Computed values

When a (100) slab of CaRuGa2 in Pnma (11.0 Å thick film) is calculated with r2SCAN, the work function Φ is 4.11 eV.
When Ti8AlS9 in R3m (close dopant pair) is calculated with r2SCAN+D3(BJ), the density of electronic states g(E) within roughly 0.4 eV on either side of the Fermi level is 0.334 states/eV per atom and the pair interaction energy E_int (negative values indicate attraction) is 0.001 eV.
We ran r2SCAN on a (010) slab of Mg2Zn3SSe4 in Cm (8.1 Å thick film) and found that its electron affinity χ is 3.34 eV.
When Cu_Fe in V2MoFe in P4/mmm (1 in every 8 substituted) is calculated with HSE06 (remark: doubtful: the reference from which the result counts may be unsound), the substitutional energy is -0.08 eV.
When FePt2Ni6 in C2/m is calculated with HSE06 (remark: doubtful: the cells may be in different spin or electronic states, so their differences needn't come from the stated change), the density of electronic states g(E) within roughly 0.2 eV on either side of the Fermi level is 0.375 states/eV per atom, the spin polarisation of the electronic states near the Fermi level is -32.60 % and the largest single-site spin moment (m_max) is 3.468 μ_B.
We ran r2SCAN on Vac_Zn⁰ (site 5 of 6) in Mg3Zn8Ga in Cm (36-atom cell, chemical potentials of the pure elements) (remark: doubtful: it includes the strain energy of another functional's geometry) and found that its formation energy is 0.04 eV.
We ran SOGGA on As substituting for Te (site 1 of 2) in Cu2HgSiSTe3 in Cm (1 in 12) (remark: doubtful: it includes the strain energy of another functional's geometry) and found that its substitutional energy is 0.47 eV.
We ran vdW-DF2 on Zn5STe4 in Imm2 and found that its conduction-band effective mass is 0.08 mₑ.
When CrCoNi2 in P4/mmm is calculated with r2SCAN, the density of electronic states g(E) within roughly 0.4 eV on either side of the Fermi level is 1.108 states/eV per atom, the spin polarisation of the electronic states near the Fermi level is 33.73 % and the largest single-site spin moment (m_max) is 2.213 μ_B.
When a (100) slab of Mn3Fe4 in C2/m (8.0 Å thick film) is calculated with r2SCAN, the density of electronic states g(E) within roughly 0.2 eV on either side of the Fermi level is 0.489 states/eV per atom, the spin polarisation of the electronic states near the Fermi level is -40.27 % and the largest single-site spin moment (m_max) is 3.937 μ_B.
We ran TASK on a (11-20) slab of CsTlTe in P3m1 (14.9 Å thick film) and found that its calculated E_gap is 2.09 eV.
We ran r2SCAN on a (11-20) slab of HfTa2NbN4 in P3m1 (4.5 Å thick film) and found that its surface energy σ is 2.60 J/m^2.
When a (001) slab of ScRhAs in Pnma (7.5 Å thick film) is calculated with PET-MAD-S 1.6 (machine-learned potential), the surface energy σ is 1.86 J/m^2.
We ran HSE06 on a neutral Zn vacancy (next to 1 Se and 3 Te) in HgZn3SeTe3 in Amm2 (32-atom cell, from the pure elements) (remark: doubtful: it includes the strain energy of another functional's geometry) and found that its formation energy is 2.69 eV.
We ran r2SCAN on the (110) surface of ZrGeO4 in I41/amd (9.5 Å film) and found that its electron affinity χ is 3.79 eV.
When Vac_Rh⁰ (site 2 of 3) in Mo3Rh5 in Amm2 (Rh-rich environment, 32 atoms per supercell) is calculated with SevenNet-l3i5 (machine-learned potential), the formation energy is 1.96 eV.
When Vac_S⁰ (1-fold site) in AlPS4 in C2/m (48-atom cell, chemical potentials of the pure elements) is calculated with rVV10, the formation energy is 1.80 eV.
We ran r2SCAN on Cu3AgCd2Si2Te8 in C2 and found that its V/N is 28.8 Å3/atom.
We ran SevenNet-l3i5 (machine-learned potential) on a (101) slab of MoFe2Pt3 in P4/mmm (10.5 Å thick film) and found that its surface energy σ is 2.05 J/m^2.
We ran TM on AgSb2Te4 in R-3m (remark: doubtful: it includes the strain energy of another functional's geometry) and found that its enthalpy of formation is -0.10 eV per atom.
We ran PET-OMAD-S (machine-learned potential) on BaSr3Ni2Bi2O12 in P-4m2 (remark: doubtful: the cell and its end members may not have kept one structure) and found that its Ba2NiBiO6–Sr2NiBiO6 mixing energy (Fm-3m endmembers as reference) is 1.325 meV per atom.
When a (10-10) slab of Ti6BP2 in P-62m (11.3 Å thick film) is calculated with HSE06, the calculated E_gap is 0.00 eV.
When Vac_Y⁰ (14-fold site) in Y6NiIn2 in P-62m (27-atom cell, chemical potentials of the pure elements) is calculated with r2SCAN, the formation energy is 2.09 eV.
When N_C (site 4 of 8) in Ta4MoSi3C8 in P3m1 (1 in every 24 substituted) is calculated with PBEsol, the substitutional energy is -1.50 eV.